We ran r2SCAN on a Nb dopant on a Zr site (Nb(Zr)) in tetragonal zirconia (remark: the spin is unsure; this charge state isn't settled) and found that its on-site magnetic moment of Nb in the 0 charge state, integrated over the PAW sphere is 0.77 μB and its on-site magnetic moment of Nb in the -1 charge state, integrated over the PAW sphere is 1.50 μB.
When As on Ge's site next to As on Ge's site in rutile GeO2 in P42/mnm (charge +1, spin 1/2, about C2v symmetry, nucleus: Ge with 6 O at 1.85 to 1.92 Å, 2.87 Å from the atom with the most spin) is calculated with DD-PBE0 on HSE06 geometries (remark: this charge is never the stable one; the isotropic part lacks core polarization), the isotropic component of the germanium-73 hyperfine tensor is -22.3 MHz and the b(⁷³Ge) (hyperfine tensor with A∥ = a + 2b) is -0.06 MHz.